Calculated properties

PBEsol on r2SCAN+rVV10 geometries predicts that a substrate-free HfO₂ film with a thickness of 8 cation layers, cut parallel to the (011) plane of the polar Pca21 crystal (polar axis c, in-plane lattice relaxed, with areas as cut, with 1 × (OH⁻ added on the positive face and H⁺ added on the negative face) per 37 Å² cell) (remark: not checked against measurements) has a surface energy (mean of both faces, relative to the crystal and free H2O at 0 K) of 1.1 J m⁻², an energy with respect to the bulk monoclinic (P21/c) phase and isolated H₂O at 0 K of 380.0 meV per cation and a bulk energy difference ΔE, parent phase minus monoclinic (P21/c) phase of 60.0 meV per cation. r2SCAN on r2SCAN+rVV10 geometries gives a substrate-free Hf₀.₅Zr₀.₅O₂ film 5 cation layers thick, cut parallel to the (111) plane of the monoclinic P21/c crystal (Hf/Zr alternating plane by plane, after adsorption of 4 H₂O per side per 49 Å² cell) (remark: the same calculation in r2SCAN+rVV10 missed its lab check) a surface energy (mean of both faces, relative to the crystal and free H2O at 0 K) of -0.2 J m⁻² and an adsorption energy per H₂O relative to the bare film (negative if favorable) of -1.225 eV.